Simulation summary

gas-phase dissociation Se(NEtMe)2⁺ → Se(NEtMe)⁺ + NEtMe by ωB97M-V//ωB97X-D3(BJ) (remark: not checked against measurements; the ion is at best metastable) → 0 K dissociation energy 2.24 eV
rearranged Co(SiH3)(CO)3⁺ cation dissociating in the gas phase to neutral Co(CO)3 and SiH3⁺ by ωB97M-V//ωB97X-D3(BJ) (remark: not checked against measurements; unsure, as CCSD(T) disagrees; the double hybrid and the other functionals disagree) → 0 K dissociation energy 2.83 eV
gas-phase dissociation W(CO)5(SMe2)⁻ (in loosely held pieces) → W(CO)5⁻ + Me2S by ωB97M-V//ωB97X-D3(BJ) (remark: not checked against measurements) → 0 K dissociation energy 0.22 eV
CO elimination from gaseous Cr(CO)4(PF3)⁺ yielding Cr(CO)3(PF3)⁺ by ωB97M-V//ωB97X-D3(BJ) (remark: not checked against measurements; far from the other functionals; a ground state's spin is unsure) → 0 K dissociation energy 0.35 eV
CO neutral loss (Cr(CO)4(PF3)⁻ → Cr(CO)3(PF3)⁻, gas phase) by ωB97M-V//ωB97X-D3(BJ) (remark: not checked against measurements) → 0 K dissociation energy 1.93 eV
gas-phase dissociation La(NH2)(OEt)2⁻ → La(NH2)(OEt)⁻ + OEt by ωB97M-V//ωB97X-D3(BJ) (remark: not checked against measurements; a structure keeps a stray imaginary mode) → 0 K dissociation energy 4.37 eV